Computed values

ordered W₀.₅Mo₀.₅Ni₃ (No. 187) by RPBE => volume 12.2 Å³ per atom
ordered Ba₀.₅Sr₀.₅F₂ (No. 129), superlattice with a 2 + 2 repeat by PET-MAD-S 1.6+D3(BJ) (machine-learned potential) => energy of formation -4.27 eV per atom
ordered Zr₀.₅Ti₀.₅Cl₄ (No. 3), superlattice with a 1 + 1 repeat by DFT-LDA => volume 23.6 Å³ per atom
TiCrN2 (P4/mmm) by DFT (PBE) => computed band gap 0.00 eV
InS (indium monosulfide), two-dimensional crystal, double layer, interlayer rotation 180°, S at the In top site by r2SCAN meta-GGA => ionization potential 6.39 eV
MnP-type palladium monosilicide (No. 62) by DFT (PBE) => density of states within about 0.4 eV of the Fermi level 0.274 states/eV per atom
Mn₂S₂TeSe (No. 10), superlattice with a 2 + 2 repeat by DFT-LDA => net moment 0.87 μB per atom
TaTiNb₂C₂ (No. 156), superlattice with a 1 + 1 repeat by SCAN => energy of formation -0.63 eV per atom
HfNbO₄ (No. 4) by DFT (PBE) (remark: doubtful) => density of states within about 0.4 eV of the Fermi level 0.412 states/eV per atom
NbCoPtAl (Pmmm) by r2SCAN meta-GGA (remark: doubtful: the average over energy may be far from the value at the Fermi level itself, and can even change the other way) => density of states within about 0.4 eV of the Fermi level 0.934 states/eV per atom
Cr₂S₂Se, two-dimensional crystal, two monolayers in the same orientation, sulfur above chromium by PBE+D3(BJ) => lattice constant a 3.409 Å, mean distance to the nearest neighbour 2.247 Å, height between the outermost atoms 16.35 Å, spacing of the two layers' centres 9.651 Å
YAgMg (No. 194) by r2SCAN meta-GGA => density 5.308 g/cm³, mean distance to the nearest neighbour 2.983 Å, lattice constant a 4.907 Å, lattice constant c 6.634 Å, mean distance from Mg to its 10 nearest neighbours 3.151 Å
MoS2, sheet by MS2 => ionization potential 6.10 eV
NbS₂ (niobium disulphide), two-dimensional crystal, bilayer, 180° twist, S above a hollow site by DFT (PBE) => work function 6.23 eV
HfSSe (No. 186) by DFT (PBEsol) => density of states within about 0.4 eV of the Fermi level 0.219 states/eV per atom
WSTe, sheet, two layers, parallel, S over Te by DFT (PBEsol) (remark: doubtful: the gap is so narrow that the bands may be crossed or inverted) => computed band gap 0.03 eV
MoSeTe, two-dimensional crystal, two stacked monolayers, same orientation, selenium over hollow sites by DFT (PBEsol) (remark: doubtful) => ionization potential 4.22 eV
YScAlInN₄ (No. 6), superlattice with a 2 + 2 repeat by DFT (PBE) => energy of formation -0.99 eV per atom
ZrWN₂ (No. 164), superlattice with a 1 + 1 repeat by DFT (PBEsol) => energy of formation -0.98 eV per atom
Ti₂PBr (No. 187) by revTPSS => energy of formation -0.91 eV per atom
BN, sheet, two layers, parallel, N over N by rev-vdW-DF2 (remark: doubtful) => electron affinity 1.75 eV
Hf₄CN₃ (No. 12) by r2SCAN meta-GGA => volume 11.7 Å³ per atom
Cd₃ZnTeSSe₂ (No. 6), superlattice with a 1 + 1 repeat by DFT (PBE) (remark: doubtful: the cells may differ in a second way, such as a distortion that only some of them made, so their differences needn't come from the stated change) => mean electron mass 0.09 electron masses
Bi₂Te₂S, two-dimensional crystal, double layer, interlayer rotation 180°, Te at the S top site by PBE+D3(BJ) (remark: doubtful) => electron affinity 4.45 eV